{"formula": "hydroxylated monoclinic HfO2(-111), with 2.3 terminal OH and 2.3 bridging OH per nm²", "case": "surface Hf atom (bonded to 6 O, and to Br of the adsorbate; 1.6 Å below the adsorbate-free surface's top heavy atom; one of 3 alike) beside intact adsorbed HfBr4, coverage 0.76 per nm²", "xc": "r²SCAN on r²SCAN+rVV10 geometries", "remark": "at best metastable, as a reacted form is lower; a bond of the surface opens", "Hf Bader charge (ground state) [e]": 2.62, "net Bader charge of the core-ionized hafnium atom, core-hole charge included [e]": 2.72, "CLS_max − CLS_min for Hf 4f7/2 over like atoms (initial state) [eV]": 0.20}